Computed values

amorphous InGaZnO4 of low density (5.24 g/cm³), O atom (neighbours Ga at 1.87 Å (which has 4 O), Ga at 1.91 Å (5 O), In at 2.14 Å (4 O); 3.65 Å from the defect) at an O vacancy (charge 0; the missing O was bonded to 2 In and 2 Zn; nearest metals In at 2.1 Å, In at 2.1 Å, Zn at 2.5 Å, Zn at 2.6 Å and Ga at 3.7 Å) | LAK on r2SCAN geometries (remark: such values missed their lab check; a learned potential made the glass; includes a lasting rearrangement of the glass) | quadrupole coupling C_Q of ¹⁷O: 3.83 MHz | field-gradient asymmetry η: 0.53